DFT results

RPBE//r2SCAN+rVV10 predicts that the reaction Si* + F* + H2(g) → SiH* + HF(g) at a top Si atom (originally bonded to 3 O and 1 F) on am-SiO2 with 4.1 F per nm² of surface (surface unit cell of 1.45 nm²) (remark: not checked against measurements; one patch of a glass that a learned potential made) has a reaction energy of the ligand's uptake of 1.17 eV. r2SCAN + spin-orbit coupling + Boltzmann transport with a constant mean free path predicts that skutterudite NiSb3 (geometry optimized at the r²SCAN level) (remark: the same calculation in r2SCAN missed its lab check) has an apparent carrier density from the size of the mean Hall coefficient at 295 K of 0.800 ×10²² cm⁻³ and a Hall mobility at 295 K per nm of mean free path of 4.35 cm²/(V s). HSE06 on r2SCAN geometries predicts that an O vacancy (charge +1; the missing O was bonded to 3 Ga; nearest metals Ga at 1.9 Å, Ga at 2.2 Å, Ga at 2.3 Å, Ga at 3.3 Å and Ga at 3.4 Å) in amorphous form of Ga2O3 (remark: not checked against measurements; a learned potential made the glass; this form is never the stable one in HSE06) has a standard deviation of the whole ESR pattern from In, Ga and H hyperfine splittings of 125.4 mT, a standard deviation of the whole ESR pattern from In, Ga and H hyperfine splittings (without the nucleus that adds most) of 2.4 mT and a participation ratio of the spin (as a share of a cell of about 180 atoms) of 0.019. ωB97M-V/C-PCM//B3LYP-D4 gives the reaction of Si(OH)3-F with aqueous H3O⁺ that breaks the Si-F bond by acid hydrolysis (1 M etchant, 3 more waters treated explicitly, associative channel) (remark: this method missed its lab check; probably too high, as the hydronium must stay beside the bond) a Gibbs energy of the reactant complex relative to the separated reactants (25 °C) of 35.2 kJ/mol, a Gibbs energy of the first transition state relative to the separated reactants (Si-O forms, 25 °C) of 67.3 kJ/mol, a Gibbs energy of the intermediate relative to the separated reactants (adduct, 25 °C) of 69.0 kJ/mol, a Gibbs energy of the second transition state relative to the separated reactants (Si-F breaks and 2 H transfers, 25 °C) of 103.9 kJ/mol and a Gibbs energy of the product complex relative to the separated reactants (25 °C) of 67.9 kJ/mol. hybrid DFT (HSE06) gives a F substitutional on O adjacent to a N substitutional on O in monoclinic HfO2 (P21/c) (charge +1, spin 1/2, on the O site with 3 Hf at a mean 2.08 Å and the O site with 3 Hf at a mean 2.08 Å, about C1 symmetry, nucleus: O with 3 Hf at 2.06 to 2.16 Å, 2.75 Å from the atom with the most spin) (remark: this charge is never the stable one) a net p spin on the atom (in its PAW sphere) of 0.016 electrons. DFT (PBEsol) gives the band of the bend of H bonded to two Si (the lower in wavenumber of 2 such; one mode per cell) at the reacting site after the step H* + H* → H2(g) (with both atoms from the first of two neighbouring top atoms that aren't dimerised (SiH-H and SiH-H); each site atom also has an outer H) on Si(001)-(2×1):H surface (2.4 nm² supercell) (remark: not checked against measurements; the product may have lower forms) an infrared intensity (per cell, field normal to the surface) of 0.0 km/mol. DD-RSH-CAM predicts that the F interstitial in CdI2-type HfS2 has a distance from the F atom to its nearest neighbour, Hf (charge +1) of 2.07 Å and a distance from the F atom to its nearest neighbour, Hf (charge -1) of 2.15 Å. LAK on r2SCAN geometries gives an O atom (bonded to 2 In, 1 Ga and 1 Zn; 3.17 Å from the defect) at an O vacancy holding one H (charge -1; as H on metal; the missing O was bonded to 3 In; nearest metals In at 1.6 Å, In at 2.1 Å, In at 2.2 Å, Ga at 2.9 Å and Ga at 3.5 Å) in amorphous InGaZnO4 (cooled at 3 K/ps) (remark: such values missed their lab check; a learned potential made the glass; metals trap two of the electrons, and in HSE06 such forms are almost never as stable as charge +1; the sign means little, as η is near 1) a quadrupole coupling C_Q of ¹⁷O of -1.49 MHz.